Simulation summary

compound	system	method	remark	result
the gas-phase oxidative addition CuI + HCl → CuHClI	-	PW6B95-D3(BJ)//ωB97X-D3(BJ)	the same calculation in ωB97M-V missed its lab check on transition metals' reaction enthalpies; a species has a lower, rearranged form; the path may end in a higher isomer of the product; a species is a high-lying triplet, not what would really form	ΔHr(T = 298 K) 142.5 kJ mol⁻¹
gas-phase reaction AsH2(NEt2) → AsH2(NHEt) + C2H4	-	ωB97M-V//PBE0-D3(BJ)	not checked against measurements	298 K reaction enthalpy 72.6 kJ mol⁻¹; G(products) − G(reactants) at 298 K and 1 bar 23 kJ mol⁻¹; G(products) − G(reactants) at 500 K and 1 bar -11 kJ mol⁻¹; G(products) − G(reactants) at 700 K and 1 bar -44 kJ mol⁻¹
gas-phase reaction CH3CCN(CH3)CH3 → CH3N(CH3)CCCH2 + H	-	r2SCAN-D4//PBE0-D3(BJ)	not checked against measurements	ΔHr(T = 298 K) 334.7 kJ mol⁻¹
the gas-phase reaction SnMe3(O2CH) → SnHMe3 + CO2	-	r2SCAN-D4//PBE0-D3(BJ)	not checked against measurements	298 K reaction enthalpy 50.2 kJ mol⁻¹
the gas-phase reaction SiMe2(NMe2)2 + HF → SiMeF(NMe2)2 + CH4	-	CCSD(T)//PBE0-D3(BJ)	-	298 K reaction enthalpy -165.9 kJ mol⁻¹
the gas-phase reaction AlH2(iPr-amd) → AlH2 + iPr-amd	iPr-amd: N,N'-diisopropylacetamidinate	r2SCAN-D4//PBE0-D3(BJ)	not checked against measurements	ΔHr(T = 298 K) 485.2 kJ mol⁻¹
gas-phase oxidative addition Rh(C2H4)Cp + HCl → RhH(C2H4)CpCl	-	CCSD(T)//ωB97X-D3(BJ)	the same calculation in ωB97M-V missed its lab check on transition metals' reaction enthalpies	ΔHr(T = 298 K) -134.1 kJ mol⁻¹
gas-phase reaction Si(NEtMe)4 + NH3 → Si(NH2)(NEtMe)3 + HNEtMe	-	ωB97M-V//PBE0-D3(BJ)	not checked against measurements	298 K reaction enthalpy 9.8 kJ mol⁻¹; G(products) − G(reactants) at 298 K and 1 bar -4 kJ mol⁻¹; G(products) − G(reactants) at 500 K and 1 bar -14 kJ mol⁻¹; G(products) − G(reactants) at 700 K and 1 bar -25 kJ mol⁻¹
gas-phase reaction BeEt2 → BeHEt + C2H4	-	PBE0-D3(BJ)	not checked against measurements	298 K reaction enthalpy 140.2 kJ mol⁻¹; entropy of reaction at 298 K and 1 bar 140 J/(mol K)
SiH2I2 + HCOOH → SiH2IOCHO + HI (gas-phase protonolysis)	-	PW6B95-D3(BJ)//ωB97X-D3(BJ)	-	ΔHr(T = 298 K) -3.2 kJ mol⁻¹
gas-phase reaction AlCl2(NEt2) → AlHCl2 + EtN=CHMe	-	ωB97M(2)//PBE0-D3(BJ)	not checked against measurements	298 K reaction enthalpy 162.3 kJ mol⁻¹
gas-phase reaction cyclo[C(CH(CH3)2)CH2CH2C(CH3)CHCH] → cyclo[C(C(CH2)(CH3))CH2CH2C(CH3)CHCH] + H2	-	PBE0-D3(BJ)	not checked against measurements	ΔHr(T = 298 K) 115.3 kJ mol⁻¹; entropy of reaction at 298 K and 1 bar 122 J/(mol K)